First-principles data

Si hopping along O-Si⁴⁺-O in amorphous SiO2, model E (around 25: Si-O-Si 120° and 124°) at +1.5% strain
functional: HSE06
net energy change on hopping: 0.520 eV
E_mig: 1.63 eV